Relaxed structures from a DFT study of a Ge dangling bond (backed by two Si and one Ge) near the interface of SiO2 on relaxed Si0.5Ge0.5(001)

They can include metastable forms and reference structures, such as a clean host or a free molecule. Learned potentials proposed many of the starting structures, and made any amorphous part.

A reaction's end (Ge47H5O72Si89, charge +1), relaxed in r2SCAN:
213
Lattice="11.1006 0 0 0 11.1006 0 0.0499 0.6202 30.3851" pbc="T T T"
O 10.444 5.542 0.126
O 10.958 0.37 0.325
O 5.374 9.189 0.412
Ge 6.645 1.164 0.527
Ge 1.687 7.328 0.483
O 3.535 10.964 0.45
Si 4.698 4.784 0.706
Si 6.619 6.302 0.735
Si 0.967 1.478 0.804
Si 9.931 10.283 0.807
Si 9.526 4.451 0.905
Si 5.857 8.304 1.709
Si 2.713 0.327 1.826
Ge 5.631 2.934 1.919
Si 2.853 5.744 1.877
Ge 0.109 8.573 1.924
Si 8.236 0.167 2.048
Ge 10.978 3.041 2.109
Si 8.197 5.653 2.321
Ge 4.236 7.186 3.227
Ge 4.129 1.594 3.291
Si 1.46 4.386 3.306
Ge 9.734 7.181 3.346
Si 6.983 9.744 3.299
Si 1.535 9.9 3.299
Ge 9.6 1.576 3.457
Si 6.938 4.171 3.548
Ge 5.535 11.182 4.639
Ge 0.04 0.128 4.692
Si 2.79 2.996 4.706
Ge 0.036 5.721 4.713
Ge 5.512 5.681 4.732
Si 2.861 8.535 4.694
Si 8.374 8.527 4.763
Si 8.328 2.923 4.922
Ge 6.935 1.459 6.148
Ge 1.435 1.566 6.089
Si 4.118 4.337 6.138
Ge 1.466 7.128 6.087
Ge 6.995 7.08 6.1
Si 4.164 9.882 6.111
Si 9.732 9.888 6.128
Si 9.738 4.352 6.15
Ge 0.043 2.973 7.508
Ge 5.551 2.951 7.498
Si 2.767 5.697 7.508
Si 8.348 5.689 7.513
Ge 0.045 8.524 7.504
Ge 5.586 8.523 7.483
Si 2.794 11.241 7.484
Si 8.35 11.21 7.52
Ge 4.138 1.547 8.896
Ge 9.713 1.548 8.882
Si 1.43 4.332 8.902
Si 6.989 4.311 8.884
Ge 4.154 7.108 8.867
Ge 9.705 7.106 8.891
Si 1.449 9.886 8.899
Si 6.987 9.867 8.895
Si 2.794 2.976 10.273
Si 8.363 2.959 10.267
Ge 5.559 5.683 10.252
Ge 11.101 5.668 10.28
Si 2.805 8.507 10.278
Si 8.328 8.514 10.268
Ge 0.034 11.245 10.288
Ge 5.583 11.242 10.278
Si 9.688 9.873 11.629
Ge 1.45 1.587 11.687
Ge 7.011 1.571 11.676
Si 4.147 4.335 11.65
Si 9.701 4.302 11.68
Ge 1.434 7.066 11.66
Ge 6.966 7.098 11.653
Si 4.175 9.872 11.651
Ge 5.596 3.037 13.034
Si 8.316 5.67 13.019
Ge 11.065 8.477 12.981
Si 8.381 11.242 13.046
Si 2.845 11.254 13.019
Ge 0.036 2.996 13.108
Si 2.769 5.628 13.073
Ge 5.547 8.498 13.066
Si 1.39 9.874 14.256
Ge 4.248 1.585 14.406
Ge 9.706 6.999 14.411
Ge 4.077 7.079 14.443
Si 7.025 9.849 14.391
Ge 9.713 1.573 14.473
Si 6.948 4.421 14.48
Si 1.448 4.308 14.569
Si 2.614 8.492 15.704
Si 8.319 3.031 15.799
Si 8.391 8.494 15.765
Ge 0.087 11.203 15.769
Ge 5.731 11.264 15.781
Si 2.823 2.854 15.903
Ge 5.49 5.774 15.928
Ge 0.049 5.737 15.966
Ge 3.741 10.259 16.784
Si 1.997 0.844 16.995
Si 10.213 9.398 16.965
Si 0.842 7.736 17.101
Si 7.138 1.564 17.159
Si 6.961 7.245 17.164
Si 4.216 4.23 17.271
Ge 9.771 4.198 17.33
H 10.734 3.132 17.872
H 5.339 8.89 18.04
O 8.377 0.912 18.059
H 4.006 9.798 18.243
O 7.623 6.37 18.337
O 6.185 8.462 18.348
Si 5.499 2.609 18.438
O 3.282 5.072 18.376
O 9.825 9.837 18.512
O 1.842 0.714 18.653
O 1.075 7.64 18.748
O 4.344 1.509 18.843
Si 8.784 5.508 19.088
Si 8.942 11.007 19.187
O 0.872 5.174 19.526
Si 2.9 1.527 19.58
O 2.25 2.988 19.617
Si 2.359 4.572 19.62
O 9.848 6.614 19.628
O 6.171 3.096 19.831
Si 0.35 6.677 19.835
O 7.599 10.305 19.805
Si 6.547 9.125 19.916
O 9.842 0.679 20.297
O 8.085 4.794 20.368
O 5.096 9.642 20.398
Si 6.661 4.209 20.882
O 5.537 5.373 20.913
O 7.062 7.957 20.892
O 2.954 4.999 21.049
O 3.152 1.002 21.068
O 3.89 7.418 21.092
O 0.701 7.129 21.336
Si 4.169 5.895 21.583
Si 4.286 8.89 21.621
Si 10.392 11.399 21.788
O 9.874 9.884 21.986
O 0.892 11.395 22.047
O 2.993 9.715 22.07
O 6.82 3.479 22.297
Si 2.487 11.252 22.263
Si 6.827 7.926 22.52
O 5.407 8.685 22.793
O 9.723 1.279 22.864
Si 0.536 6.893 22.926
O 6.837 6.414 23.047
O 4.181 5.796 23.192
O 11.003 5.454 23.281
O 7.994 8.68 23.281
Si 9.532 9.109 23.354
O 10.605 7.95 23.547
O 3.034 0.646 23.695
O 1.957 7.068 23.657
Si 6.497 3.044 23.82
O 5.087 2.279 23.926
Si 9.21 1.971 24.23
O 9.687 3.486 24.173
O 7.598 1.963 24.287
Si 3.194 6.326 24.373
Si 10.076 4.986 24.525
Si 7.146 5.904 24.568
O 9.596 10.049 24.624
O 6.546 4.405 24.715
O 8.748 5.887 24.71
Si 3.992 1.422 24.754
O 2.728 5.059 25.237
O 3.942 7.399 25.309
O 3.066 2.479 25.535
O 9.778 1.285 25.579
O 6.512 6.976 25.607
O 4.682 11.533 25.845
O 10.887 5.059 25.909
Si 10.145 10.841 25.882
O 0.649 10.666 26.018
Si 3.138 3.902 26.278
Si 5.179 7.576 26.341
O 5.252 9.136 26.769
O 4.588 4.179 26.928
Si 4.492 10.532 27.123
O 9.459 10.238 27.217
O 2.901 10.289 27.307
Si 1.432 10.914 27.421
O 2.133 3.878 27.513
Si 10.609 5.027 27.495
O 1.373 1.389 27.712
O 4.954 6.686 27.671
O 9.102 5.542 27.814
O 10.797 3.514 28.083
Si 5.148 5.132 28.106
O 0.567 6.051 28.182
Si 1.175 2.866 28.304
O 6.697 4.698 28.252
O 5.01 11.149 28.544
Si 10.143 9.694 28.581
O 0.607 10.158 28.59
O 10.19 8.098 28.749
Si 7.97 5.386 28.957
Si 0.161 7.047 29.397
O 4.4 4.955 29.53
O 7.441 6.786 29.63
H 7.417 2.3 29.675
O 9.317 10.327 29.811
O 1.59 2.85 29.857
O 8.58 4.434 30.138
Si 5.051 11.266 30.184
H 2.769 8.949 30.354

A reaction's end (Ge47H5O72Si89, charge +1), relaxed in r2SCAN:
213
Lattice="11.1006 0 0 0 11.1006 0 0.0499 0.6202 30.3851" pbc="T T T"
O 10.442 5.55 0.134
O 10.955 0.371 0.327
O 5.374 9.191 0.41
Ge 6.644 1.165 0.524
Ge 1.686 7.332 0.481
O 3.536 10.966 0.45
Si 4.697 4.786 0.699
Si 6.619 6.303 0.733
Si 0.965 1.48 0.798
Si 9.93 10.283 0.807
Si 9.526 4.454 0.905
Si 5.856 8.306 1.705
Si 2.711 0.329 1.822
Ge 5.63 2.936 1.915
Si 2.852 5.746 1.874
Ge 0.109 8.575 1.925
Si 8.233 0.169 2.047
Ge 10.978 3.043 2.107
Si 8.196 5.654 2.322
Ge 4.235 7.188 3.224
Ge 4.128 1.596 3.289
Si 1.459 4.388 3.304
Ge 9.733 7.183 3.346
Si 6.981 9.746 3.298
Si 1.534 9.903 3.3
Ge 9.598 1.578 3.455
Si 6.936 4.172 3.547
Ge 5.532 11.183 4.639
Ge 0.037 0.131 4.691
Si 2.788 2.999 4.705
Ge 0.035 5.723 4.713
Ge 5.51 5.683 4.731
Si 2.861 8.537 4.693
Si 8.372 8.529 4.762
Si 8.327 2.925 4.922
Ge 6.932 1.461 6.148
Ge 1.432 1.569 6.088
Si 4.115 4.34 6.138
Ge 1.464 7.131 6.087
Ge 6.994 7.081 6.1
Si 4.164 9.882 6.114
Si 9.729 9.891 6.127
Si 9.737 4.353 6.151
Ge 0.042 2.974 7.511
Ge 5.548 2.955 7.498
Si 2.765 5.699 7.51
Si 8.346 5.691 7.512
Ge 0.041 8.528 7.503
Ge 5.587 8.522 7.489
Si 2.791 11.245 7.481
Si 8.346 11.211 7.52
Ge 9.707 1.549 8.882
Ge 4.134 1.551 8.894
Si 1.429 4.337 8.906
Si 6.986 4.313 8.885
Ge 4.153 7.105 8.875
Ge 9.702 7.109 8.89
Si 1.447 9.891 8.895
Si 6.988 9.869 8.902
Si 2.795 2.979 10.277
Si 8.359 2.962 10.267
Ge 5.561 5.679 10.264
Ge 11.096 5.673 10.281
Si 2.803 8.515 10.275
Si 8.33 8.514 10.276
Ge 0.03 11.247 10.285
Ge 5.577 11.247 10.277
Si 9.698 9.871 11.638
Ge 1.439 1.596 11.682
Ge 7.006 1.568 11.677
Si 4.15 4.325 11.669
Si 9.692 4.309 11.677
Ge 1.439 7.073 11.652
Ge 6.96 7.105 11.662
Si 4.173 9.876 11.654
Si 8.306 5.67 13.022
Ge 11.071 8.46 12.994
Si 8.374 11.24 13.042
Si 2.827 11.257 13.01
Ge 0.028 3.008 13.102
Ge 5.622 3.037 13.062
Si 2.773 5.647 13.067
Ge 5.538 8.508 13.076
Si 1.387 9.893 14.278
Ge 4.207 1.582 14.43
Ge 9.69 7.002 14.412
Si 7.043 9.83 14.401
Ge 9.692 1.584 14.454
Si 1.441 4.34 14.547
Si 6.939 4.451 14.518
Ge 4.092 7.072 14.46
Si 2.608 8.463 15.731
Si 8.343 3.056 15.797
Si 8.377 8.461 15.78
Ge 0.044 11.22 15.76
Ge 5.807 11.292 15.805
Si 2.808 2.92 15.896
Ge 0.041 5.743 15.95
Ge 5.521 5.834 15.975
Ge 3.678 10.409 16.517
Si 1.92 0.948 16.954
Si 10.174 9.417 16.963
Si 0.79 7.748 17.101
Si 7.175 1.622 17.194
Ge 9.83 4.167 17.332
Si 4.222 4.271 17.268
Si 6.944 7.324 17.283
H 10.823 3.091 17.796
O 8.391 0.936 18.076
O 7.638 6.211 18.233
O 6.352 8.47 18.315
Si 5.471 2.61 18.435
O 3.284 5.102 18.375
O 9.802 9.847 18.51
O 1.821 0.741 18.601
O 1.005 7.627 18.74
O 4.322 1.472 18.75
H 2.605 9.274 18.998
H 3.324 9.466 19.006
Si 8.782 5.439 19.07
Si 8.918 11.008 19.215
Si 2.902 1.522 19.537
O 0.877 5.163 19.53
O 2.288 2.997 19.587
Si 2.374 4.582 19.621
O 9.816 6.559 19.642
Si 0.316 6.651 19.842
Si 6.55 9.096 19.806
O 7.583 10.335 19.838
O 6.069 3.058 19.87
O 9.851 0.682 20.3
O 8.07 4.697 20.323
O 5.108 9.625 20.346
Si 6.637 4.179 20.88
O 5.547 5.371 20.911
O 7.074 7.967 20.859
O 3.166 0.99 21.017
O 2.965 4.999 21.051
O 3.892 7.416 21.098
O 0.68 7.127 21.33
Si 4.182 5.901 21.584
Si 4.319 8.899 21.582
Si 10.411 11.406 21.787
O 3.021 9.721 22.047
O 9.914 9.887 21.991
O 0.915 11.414 22.024
Si 2.511 11.254 22.232
O 6.824 3.468 22.299
Si 6.846 7.943 22.473
O 5.428 8.7 22.766
O 9.745 1.282 22.872
Si 0.54 6.896 22.926
O 6.849 6.432 23.025
O 4.196 5.787 23.193
O 11.008 5.456 23.278
O 8.014 8.679 23.259
Si 9.545 9.111 23.351
O 1.969 7.063 23.639
O 10.623 7.956 23.561
O 3.054 0.665 23.66
Si 6.509 3.051 23.827
O 5.099 2.289 23.942
Si 9.223 1.974 24.233
O 9.699 3.49 24.18
O 7.612 1.97 24.294
Si 3.204 6.326 24.364
Si 10.08 4.994 24.522
Si 7.153 5.924 24.543
O 9.593 10.049 24.626
Si 3.994 1.426 24.744
O 6.558 4.422 24.705
O 8.754 5.898 24.7
O 2.733 5.064 25.236
O 3.945 7.403 25.302
O 3.06 2.478 25.526
O 9.789 1.286 25.583
O 6.519 6.988 25.593
O 4.669 11.53 25.839
O 10.89 5.073 25.908
Si 10.146 10.84 25.88
O 0.65 10.658 26.021
Si 3.139 3.9 26.27
Si 5.186 7.579 26.327
O 5.253 9.137 26.769
O 4.59 4.171 26.926
Si 4.489 10.53 27.118
O 9.458 10.241 27.219
O 2.9 10.284 27.316
Si 1.431 10.911 27.423
O 2.134 3.877 27.507
Si 10.61 5.03 27.492
O 1.373 1.387 27.712
O 4.963 6.684 27.657
O 9.104 5.544 27.816
O 10.797 3.514 28.076
Si 5.15 5.132 28.096
O 0.568 6.048 28.19
Si 1.175 2.866 28.296
O 6.698 4.694 28.254
O 5.01 11.151 28.54
Si 10.142 9.695 28.581
O 0.605 10.16 28.596
O 10.189 8.098 28.749
Si 7.97 5.386 28.955
Si 0.158 7.048 29.398
O 4.401 4.963 29.524
O 7.441 6.786 29.631
H 7.419 2.303 29.676
O 9.315 10.324 29.814
O 1.586 2.852 29.852
O 8.581 4.436 30.138
Si 5.05 11.267 30.178
H 2.769 8.954 30.357

A reaction's end (Ge47H5O72Si89, charge +1), relaxed in HSE06:
213
Lattice="11.1006 0 0 0 11.1006 0 0.0499 0.6202 30.3851" pbc="T T T"
O 10.418 5.558 0.15
O 10.939 0.353 0.354
O 5.365 9.182 0.427
Ge 6.642 1.156 0.536
Ge 1.681 7.319 0.507
O 3.534 10.958 0.465
Si 4.695 4.789 0.733
Si 0.949 1.466 0.798
Si 6.611 6.301 0.769
Si 9.921 10.264 0.834
Si 9.513 4.455 0.924
Si 5.847 8.304 1.727
Si 2.703 0.329 1.829
Ge 5.628 2.927 1.929
Si 2.849 5.74 1.902
Ge 0.105 8.562 1.95
Si 8.226 0.158 2.063
Ge 10.977 3.04 2.112
Si 8.19 5.648 2.346
Ge 4.229 7.189 3.242
Ge 4.12 1.593 3.3
Si 1.456 4.38 3.321
Si 6.975 9.739 3.314
Si 1.532 9.903 3.31
Ge 9.728 7.177 3.367
Ge 9.595 1.574 3.463
Si 6.931 4.162 3.562
Ge 5.527 11.179 4.647
Ge 0.035 0.127 4.7
Si 2.785 2.995 4.719
Ge 0.032 5.715 4.727
Ge 5.507 5.679 4.74
Si 2.857 8.54 4.707
Si 8.368 8.526 4.778
Si 8.326 2.919 4.933
Ge 1.431 1.562 6.099
Si 4.112 4.338 6.146
Ge 1.463 7.127 6.097
Ge 6.992 7.074 6.11
Si 4.16 9.883 6.125
Si 9.727 9.888 6.136
Ge 6.93 1.454 6.157
Si 9.733 4.348 6.162
Ge 0.041 2.97 7.518
Ge 5.547 2.952 7.504
Si 2.766 5.696 7.517
Si 8.345 5.685 7.522
Ge 0.04 8.525 7.512
Ge 5.585 8.521 7.491
Si 2.789 11.241 7.495
Si 8.348 11.207 7.529
Ge 4.134 1.549 8.904
Ge 9.711 1.545 8.889
Si 1.431 4.331 8.911
Si 6.988 4.308 8.891
Ge 4.154 7.107 8.875
Ge 9.701 7.105 8.898
Si 1.447 9.886 8.906
Si 6.987 9.864 8.903
Si 2.795 2.978 10.284
Si 8.361 2.956 10.27
Ge 5.561 5.681 10.26
Ge 11.1 5.668 10.283
Si 2.807 8.511 10.278
Si 8.327 8.513 10.277
Ge 0.033 11.244 10.297
Ge 5.582 11.243 10.281
Si 9.688 9.869 11.637
Ge 1.452 1.586 11.696
Ge 7.008 1.569 11.679
Si 4.152 4.333 11.662
Si 9.698 4.301 11.676
Ge 1.442 7.068 11.653
Ge 6.964 7.099 11.666
Si 4.173 9.874 11.655
Ge 5.606 3.035 13.046
Si 8.318 5.663 13.02
Ge 11.079 8.475 12.98
Si 8.37 11.233 13.047
Si 2.848 11.252 13.029
Ge 0.034 3.002 13.105
Si 2.775 5.64 13.07
Ge 5.539 8.503 13.075
Si 1.396 9.874 14.268
Ge 4.255 1.578 14.42
Ge 9.717 6.998 14.394
Si 7.03 9.837 14.405
Ge 9.703 1.57 14.456
Si 6.948 4.43 14.493
Ge 4.075 7.084 14.458
Si 1.454 4.322 14.555
Si 2.609 8.494 15.73
Si 8.398 8.46 15.747
Si 8.332 3.03 15.791
Ge 0.075 11.211 15.753
Ge 5.738 11.253 15.808
Si 2.824 2.876 15.883
Ge 5.517 5.812 15.932
Ge 0.054 5.742 15.952
Ge 3.72 10.289 16.794
Si 10.19 9.409 16.945
Si 1.981 0.879 16.957
Si 0.816 7.75 17.099
Si 7.136 1.584 17.156
Si 4.215 4.263 17.238
Si 6.976 7.276 17.207
Ge 9.831 4.152 17.31
H 10.815 3.081 17.805
O 8.328 0.94 18.117
O 7.655 6.211 18.221
O 3.276 5.094 18.349
O 6.382 8.438 18.27
H 3.796 9.893 18.317
Si 5.481 2.636 18.4
O 9.783 9.857 18.489
O 1.821 0.763 18.623
O 4.329 1.519 18.782
O 1.033 7.652 18.75
Si 8.805 5.436 19.049
Si 8.92 11.015 19.201
H 4.495 9.802 19.429
Si 2.895 1.563 19.531
O 0.871 5.184 19.516
O 2.264 3.02 19.62
Si 2.362 4.602 19.592
O 9.821 6.577 19.623
Si 6.656 9.017 19.73
O 6.122 3.078 19.824
Si 0.319 6.674 19.826
O 7.601 10.289 19.862
O 5.073 9.567 20.23
O 9.831 0.674 20.313
O 8.088 4.735 20.33
Si 6.666 4.174 20.858
O 5.554 5.348 20.934
O 7.008 7.93 20.85
O 3.198 1.013 21.009
O 2.959 5.036 21.017
O 3.937 7.411 21.153
O 0.67 7.125 21.331
Si 4.19 5.862 21.598
Si 4.278 8.889 21.627
Si 10.424 11.433 21.791
O 3.006 9.76 21.983
O 10.007 9.899 22.023
O 0.93 11.495 22.012
Si 2.514 11.312 22.22
O 6.842 3.457 22.278
Si 6.845 7.987 22.471
O 5.477 8.871 22.698
O 9.742 1.283 22.882
Si 0.54 6.883 22.92
O 6.749 6.513 23.069
O 4.161 5.74 23.199
O 8.053 8.705 23.175
O 11.009 5.447 23.279
Si 9.584 9.114 23.355
O 1.971 7.055 23.634
O 10.63 7.939 23.574
O 3.078 0.653 23.657
Si 6.514 3.054 23.805
O 5.125 2.256 23.918
O 9.76 3.472 24.226
O 7.63 2.007 24.303
Si 9.237 1.974 24.251
Si 3.192 6.31 24.373
Si 10.074 4.998 24.522
Si 7.119 5.932 24.549
O 8.72 5.871 24.625
Si 4.017 1.424 24.744
O 6.514 4.434 24.668
O 9.556 10.007 24.656
O 2.724 5.075 25.27
O 3.973 7.398 25.264
O 3.093 2.497 25.5
O 9.772 1.251 25.589
O 6.527 6.98 25.634
O 4.67 11.529 25.848
O 10.848 5.149 25.917
Si 10.123 10.809 25.9
O 0.625 10.616 26.019
Si 3.139 3.897 26.286
Si 5.176 7.575 26.338
O 5.231 9.134 26.763
O 4.576 4.172 26.959
Si 4.477 10.53 27.129
O 9.443 10.229 27.244
O 2.886 10.294 27.3
Si 1.411 10.9 27.413
O 2.116 3.848 27.5
Si 10.584 5.044 27.501
O 1.331 1.379 27.663
O 4.926 6.682 27.656
O 9.082 5.551 27.837
O 10.772 3.511 28.028
Si 5.134 5.14 28.125
O 0.555 6.027 28.218
Si 1.137 2.848 28.274
O 6.682 4.713 28.27
Si 10.14 9.685 28.6
O 0.599 10.161 28.596
O 4.994 11.133 28.552
O 10.203 8.091 28.748
Si 7.955 5.394 28.982
Si 0.154 7.038 29.42
O 4.394 4.986 29.551
H 7.415 2.291 29.683
O 7.422 6.786 29.66
O 1.536 2.815 29.826
O 9.318 10.303 29.835
O 8.569 4.439 30.153
Si 5.044 11.255 30.196
H 2.76 8.933 30.357

A reaction's end (Ge47H5O72Si89, charge +1), relaxed in HSE06:
213
Lattice="11.1006 0 0 0 11.1006 0 0.0499 0.6202 30.3851" pbc="T T T"
O 10.42 5.566 0.162
O 10.942 0.359 0.357
O 5.371 9.183 0.426
Ge 6.642 1.155 0.532
Ge 1.681 7.321 0.504
O 3.539 10.955 0.47
Si 4.696 4.79 0.727
Si 0.956 1.47 0.796
Si 6.615 6.298 0.765
Si 9.925 10.267 0.828
Si 9.517 4.457 0.927
Si 5.851 8.303 1.723
Si 2.705 0.328 1.828
Ge 5.629 2.928 1.925
Si 2.849 5.742 1.898
Ge 0.106 8.565 1.947
Si 8.227 0.159 2.058
Ge 10.981 3.04 2.112
Si 8.19 5.648 2.349
Ge 4.229 7.189 3.239
Ge 4.12 1.596 3.299
Si 1.457 4.383 3.32
Si 6.977 9.74 3.311
Si 1.531 9.904 3.31
Ge 9.727 7.181 3.365
Ge 9.593 1.576 3.459
Si 6.928 4.162 3.562
Ge 5.525 11.179 4.644
Ge 0.031 0.129 4.697
Si 2.784 2.997 4.718
Ge 0.03 5.717 4.724
Ge 5.504 5.68 4.738
Si 2.856 8.539 4.703
Si 8.366 8.528 4.777
Si 8.324 2.92 4.931
Ge 1.427 1.565 6.096
Si 4.109 4.34 6.146
Ge 1.46 7.129 6.095
Ge 6.988 7.075 6.108
Si 4.157 9.882 6.122
Si 9.723 9.892 6.135
Ge 6.926 1.456 6.154
Si 9.73 4.35 6.16
Ge 0.036 2.972 7.517
Ge 5.544 2.954 7.502
Si 2.76 5.697 7.517
Si 8.341 5.686 7.519
Ge 0.036 8.527 7.509
Ge 5.579 8.519 7.491
Si 2.785 11.242 7.489
Si 8.341 11.208 7.528
Ge 9.702 1.549 8.887
Ge 4.128 1.55 8.899
Si 1.424 4.334 8.91
Si 6.982 4.311 8.89
Ge 4.147 7.105 8.879
Ge 9.695 7.108 8.894
Si 1.444 9.889 8.901
Si 6.98 9.866 8.902
Si 2.789 2.978 10.28
Si 8.354 2.962 10.27
Ge 5.556 5.677 10.266
Ge 11.092 5.67 10.282
Si 2.798 8.514 10.279
Si 8.319 8.513 10.274
Ge 0.026 11.245 10.29
Ge 5.572 11.245 10.278
Si 9.683 9.871 11.63
Ge 1.436 1.595 11.689
Ge 7.001 1.567 11.676
Si 4.144 4.324 11.668
Si 9.687 4.309 11.678
Ge 1.434 7.071 11.653
Ge 6.956 7.103 11.666
Si 4.166 9.876 11.655
Si 8.303 5.667 13.023
Ge 11.053 8.461 12.98
Si 8.369 11.238 13.038
Si 2.825 11.251 13.015
Ge 0.023 3.01 13.105
Ge 5.613 3.035 13.058
Si 2.77 5.643 13.065
Ge 5.531 8.508 13.077
Si 1.368 9.884 14.259
Ge 4.211 1.58 14.429
Ge 9.687 7.004 14.411
Si 7.041 9.831 14.397
Ge 9.685 1.583 14.452
Si 1.439 4.343 14.547
Si 6.936 4.447 14.514
Ge 4.084 7.07 14.457
Si 2.577 8.46 15.701
Ge 0.044 11.218 15.747
Si 8.337 3.052 15.797
Si 8.376 8.464 15.775
Ge 5.81 11.295 15.803
Si 2.81 2.919 15.886
Ge 0.038 5.748 15.95
Ge 5.522 5.834 15.967
Ge 3.664 10.401 16.496
Si 1.921 0.952 16.944
Si 10.172 9.423 16.957
Si 0.785 7.755 17.106
Si 7.168 1.623 17.201
Ge 9.834 4.161 17.327
Si 4.221 4.268 17.255
Si 6.95 7.321 17.276
H 10.827 3.083 17.787
O 8.372 0.95 18.102
O 7.66 6.211 18.213
O 6.357 8.457 18.315
Si 5.465 2.619 18.427
O 3.287 5.101 18.357
H 2.974 9.46 18.549
O 9.797 9.868 18.496
O 1.829 0.744 18.591
O 4.319 1.483 18.75
O 1.016 7.646 18.745
H 3.673 9.615 18.788
Si 8.791 5.439 19.064
Si 8.913 11.011 19.221
Si 2.897 1.536 19.529
O 0.887 5.178 19.511
O 2.281 3.007 19.568
Si 2.378 4.591 19.603
O 9.826 6.557 19.632
Si 0.324 6.66 19.838
Si 6.555 9.084 19.803
O 7.587 10.319 19.838
O 6.067 3.079 19.853
O 9.842 0.674 20.315
O 8.066 4.707 20.314
O 5.107 9.614 20.329
Si 6.638 4.183 20.874
O 5.548 5.372 20.93
O 7.064 7.964 20.864
O 3.157 1.013 21.011
O 2.974 5.005 21.029
O 3.898 7.422 21.108
O 0.674 7.112 21.336
Si 4.179 5.903 21.586
Si 4.322 8.907 21.578
Si 10.417 11.411 21.799
O 3.027 9.74 22.022
O 9.934 9.894 22.016
O 0.921 11.428 22.022
Si 2.514 11.269 22.226
O 6.831 3.458 22.284
Si 6.838 7.957 22.476
O 5.43 8.729 22.76
O 9.758 1.284 22.886
Si 0.527 6.885 22.93
O 6.827 6.454 23.038
O 4.167 5.785 23.191
O 8.011 8.693 23.245
O 10.996 5.448 23.286
Si 9.542 9.107 23.36
O 10.604 7.94 23.557
O 3.06 0.665 23.656
O 1.948 7.056 23.656
Si 6.513 3.045 23.811
O 5.124 2.251 23.927
O 9.758 3.469 24.231
O 7.633 1.995 24.295
Si 9.241 1.969 24.251
Si 3.19 6.323 24.371
Si 10.078 4.991 24.538
Si 7.131 5.917 24.542
Si 4.008 1.417 24.74
O 6.524 4.419 24.681
O 8.73 5.861 24.688
O 9.576 10.016 24.652
O 2.738 5.064 25.25
O 3.941 7.398 25.301
O 3.095 2.488 25.514
O 9.775 1.255 25.596
O 6.509 6.974 25.602
O 4.662 11.52 25.845
O 10.872 5.126 25.926
Si 10.131 10.813 25.898
O 0.633 10.625 26.029
Si 3.146 3.898 26.278
Si 5.177 7.574 26.331
O 5.242 9.131 26.768
O 4.58 4.176 26.959
Si 4.48 10.522 27.123
O 9.449 10.228 27.242
O 2.891 10.281 27.316
Si 1.42 10.897 27.421
O 2.123 3.854 27.497
Si 10.596 5.032 27.506
O 1.354 1.375 27.686
O 4.956 6.686 27.662
O 9.094 5.541 27.845
O 10.784 3.503 28.047
Si 5.143 5.142 28.121
O 0.559 6.022 28.229
Si 1.155 2.849 28.278
O 6.687 4.701 28.282
Si 10.143 9.685 28.596
O 0.602 10.159 28.604
O 4.998 11.133 28.55
O 10.201 8.091 28.753
Si 7.962 5.386 28.983
Si 0.151 7.038 29.421
O 4.397 4.99 29.549
H 7.418 2.296 29.684
O 7.432 6.78 29.664
O 1.553 2.824 29.834
O 9.32 10.304 29.834
O 8.575 4.436 30.162
Si 5.045 11.253 30.188
H 2.765 8.938 30.37
